Calculated properties

tetragonal Ti2Ta2NbCo5 (space group P4/mmm, tetragonal) ((110) in-plane biaxial strain of -1.5%) was studied in DFT (PBEsol), where its N(E) within ~0.2 eV of E_F equals 1.153 states/eV per atom and its mean in-plane normal stress in the tension-positive convention equals -3.118 GPa.